At the r²SCAN level, an O dangling bond (backed by one Ge) near the interface of GeO2 on Ge(001) (5.0 Å into the amorphous GeO2 from interface 2, total charge 0, reaction: O-H → bare O + H on a nearby anion) (remark: one path at one site in one model; not checked against measurements) shows a forward barrier of 1.87 eV, a reverse barrier of 0.23 eV and a reaction energy (final less initial state) of 1.64 eV.
At the r²SCAN+rVV10 level, an O vacancy near the interface of SiO2 on 4H-SiC(11-20) (0.0 Å into the amorphous SiO2 from interface 1, total charge 0, reaction: Si-Si + H2O → Si-OH + H-Si) (remark: one path at one site in one model; an end point may not be fully relaxed; may include a change elsewhere in the stack; not checked against measurements) shows a forward barrier of 1.32 eV, a reverse barrier of 1.67 eV and a reaction energy (final less initial state) of -0.35 eV.
According to r²SCAN, V_O defect in the interface region of a-HfO2 on a-SiO2 (0.8 Å into the amorphous SiO2 from interface 1, total charge 0, reaction: the O vacancy + H2 → 2 H on its cations) (remark: one path at one site in one model; the bonds that change differ from those named; may include a change elsewhere in the stack; not checked against measurements) has a forward barrier of 2.70 eV, a reverse barrier of 1.87 eV and a reaction energy (final less initial state) of 0.83 eV.
At the r²SCAN level, Si_2O≡Si dangling bond near the interface in Si(001)/SiO2/HfO2 (0.6 Å into the Si from interface 1, the upper (001) face of Si against SiO2, total charge 0, reaction: Si-H → H in one of that atom's back bonds) (remark: one path at one site in one model; the same calculation in HSE06 missed its lab check) shows a forward barrier of 2.12 eV.